{"compound": "bare RuO2(110) surface", "system": "etch step CH3Cl(g) → CH3 (on 1 Ru) + Cl (on 1 Ru) (CH3Cl breaking its C-Cl bond), surface unit cell of 1.18 nm²", "method": "r2SCAN+rVV10", "remark": "r2SCAN+rVV10's magnetism here may be an artefact", "Bader charge on the reacting Ru atom in the transition state [e]": 1.79, "Bader charge on the reacting C atom in the transition state [e]": -0.10, "Bader charge on the reacting Cl atom in the transition state [e]": -0.31}